First-principles data

•C≡Si_3 centre near the polar-face 4H-SiC/SiO<sub>2</sub> interface, 0.8 Å into the 4H-SiC from interface 2, the C face, (000-1), of 4H-SiC against SiO2, total charge 0, reaction: C-H + NH3 → C-NH2 + H2 | r2SCAN+rVV10 (remark: one path at one site in one model; not checked against measurements) | forward energy barrier 4.76 eV | reverse energy barrier 3.09 eV | ΔE = E<sub>final</sub> − E<sub>initial</sub> 1.67 eV
Ge_2Si≡Ge• near SiO<sub>2</sub> on relaxed Si<sub>0.25</sub>Ge<sub>0.75</sub>(001), 0.5 Å into the Si0.25Ge0.75 from interface 2, total charge 0, reaction: Ge-H + H2O → Ge-OH + H2 | r2SCAN+rVV10 (remark: one path at one site in one model; not checked against measurements) | forward energy barrier 2.07 eV
O vacancy close to the o-HfO<sub>2</sub>(100)/a-SiO<sub>2</sub> heterointerface, 0.3 Å into the orthorhombic HfO2 from interface 1, total charge 0, reaction: the O vacancy + H2 → 2 H on its cations | r2SCAN+rVV10 (remark: one path at one site in one model; the bonds that change differ from those named; not checked against measurements) | forward energy barrier 1.33 eV | reverse energy barrier 1.83 eV | ΔE = E<sub>final</sub> − E<sub>initial</sub> -0.50 eV
regular Si-Si bond near the SiO<sub>2</sub>/relaxed Si<sub>0.5</sub>Ge<sub>0.5</sub>(001) interface, 0.7 Å into the Si0.5Ge0.5 from interface 2, total charge 0, reaction: Si-Si + H2 → Si-H + H-Si | HISS (remark: one path at one site in one model; not checked against measurements) | forward energy barrier 2.26 eV | reverse energy barrier 1.34 eV | ΔE = E<sub>final</sub> − E<sub>initial</sub> 0.93 eV